Calculated properties

Compound & Functional & Remark & Result \\
\hline
reaction MoH2(EtCp)2* → MoH(EtCp)2* + H* on Mo(110) & rev-vdW-DF2 & it probably has a faster way to split & d_TS(Mo-H), breaking bond 2.29 Å; transition-state imaginary-mode wavenumber with immobile slab atoms, sign dropped 508 1/cm; q_ads(TS), net Bader charge -1.59 e; ΔE_ZPE‡ for the forward reaction -0.07 eV \\
reaction MoH(NH2)Cp2* + H* → Mo(NH2)Cp2* + H2* on Mo/N-terminated β-Mo2N(001) & rev-vdW-DF2 & further bonds break past the saddle & d_TS(Mo-H), breaking bond 3.14 Å; H–H distance at the transition state (forming bond) 0.78 Å; transition-state imaginary-mode wavenumber with immobile slab atoms, sign dropped 318 1/cm; q_ads(TS), net Bader charge -1.16 e; ΔE_ZPE‡ for the forward reaction -0.01 eV \\